formula	space group	theory	result
monoclinic RbLiBe2H6	C2	r²SCAN	formation energy -0.29 eV atom⁻¹
tetragonal MgPt2Bi2	I4/mmm	r²SCAN	volume 21.5 Å³/atom
orthorhombic K2Ti3F11	Pmm2	r²SCAN+U	crystallographic density D_x 2.70 g/cm3
tetragonal YPt3B	P4mm	r²SCAN	volume 15.8 Å³/atom
La2TiO2N2	I4/mmm	r²SCANh	formation energy -2.65 eV atom⁻¹
Ruddlesden-Popper Ba4Pb3O10	-	r²SCAN	shear modulus G 60 GPa; Young's modulus E 153 GPa
rhombohedral LiLuS2	R-3m	GGA-PBE	volume 19.6 Å³/atom
tetragonal Li2PbMgO4	I-4m2	r²SCAN	formation energy -1.92 eV atom⁻¹
orthorhombic Na2Mg2TeO6	C2221	r²SCAN	formation energy -2.11 eV atom⁻¹
trigonal Pb2FeIF6	P321	r²SCAN+U	crystallographic density D_x 5.50 g/cm3
orthorhombic V5B3C	Cmcm	r²SCAN	magnetization M 0.00 μ_B/atom
LiBaH3	Pm-3m	r²SCAN	theoretical electronic band gap 2.89 eV